First-principles data

We ran CHGNet 0.3.0 (machine-learned potential) on ZnO (under uniaxial strain of +2.4% in the [0001] direction) and found that its strain energy is 2.657 meV per atom and its uniaxial stress σ (positive in tension) is 2.938 GPa. When VTa2NbO8 (space group Pmmm) is calculated with r2SCAN meta-GGA (remark: doubtful: it includes the strain energy of another functional's geometry), the formation energy is -2.9 eV per atom.